First-principles data

Cu₂SrO₃ (Cmmm, no. 65), at 5 GPa by PBEsol+DMFT → largest screened d-shell local moment in the paramagnetic phase 0.782 Bohr magnetons, largest unscreened (instantaneous) d-shell local moment 0.916 Bohr magnetons
ZnIn2SnO6 (R3), +1.2% uniaxial strain along [0001] by r2SCAN+rVV10 → cell volume per atom 12.0 Å³/atom
TiYLa₂ (Pmmm, no. 47), fixed La₂YSc cell by PBEsol+DMFT → largest screened d-shell local moment in the paramagnetic phase 0.710 Bohr magnetons, largest unscreened (instantaneous) d-shell local moment 1.790 Bohr magnetons, mass enhancement m*/m 1.265
Sr2IrRhN2 (Pmmm) by HISS → calculated VBM–CBM gap 0.00 eV
AlScN₂ (P4̄m2, no. 115), at 4 GPa by GGA-PBEsol → frequency of the lowest Γ-point optical mode (negative values denote imaginary frequencies) 267.6 cm^-1, lattice thermal conductivity (κxx + κyy + κzz)/3 at room temperature 86.18 W/mK, in-plane (⊥ c) lattice thermal conductivity at room temperature 101.7 W/mK, κL,c(300 K) 55.09 W/mK, direction-averaged lattice contribution to the thermal conductivity at room temperature with every element isotopically pure 86.25 W/mK
wurtzite BeO (P63mc), +1% uniaxial strain along [1-100] by HSE → calculated VBM–CBM gap 9.50 eV [experiment: unstrained BeO (P63mc): band gap 10.6 eV]
Sc4AsSe3 (Cmmm), +3% biaxial strain in the (001) plane, other dimensions held by PET-OMat-S (machine-learned potential) → frequency of the lowest Γ-point optical mode (negative values denote imaginary frequencies) 70.34 cm^-1
AlBN₂ (Pmn2₁, no. 31) by PET-MAD-S 1.6+D3(BJ) (machine-learned potential) → cell volume per atom 7.9 Å³/atom
YHBrI (P6₃mc, no. 186) by HSE06+D3 → calculated smallest direct gap 4.289 eV
GePbS4 (I-4) by GGA-PBEsol (remark: doubtful) → static relative permittivity 13.8
CoGa2Se4 (I-42m), +1.5% biaxial strain in the (001) plane by HSE → ω_max(Γ) of the simulation cell 288.9 cm^-1, highest spin moment of any atom 2.590 Bohr magnetons, strain energy per atom 2.800 meV per atom, average in-plane stress (tensile positive) 1.184 GPa
GaAsO₄ (I4̄, no. 82) by GGA-PBEsol → elastic stiffness c33 38.93 GPa, elastic stiffness c44 15.02 GPa, aggregate compressional wave velocity VP 3.480 km/s, polycrystalline transverse sound velocity 2.003 km/s, θD^el 260.8 K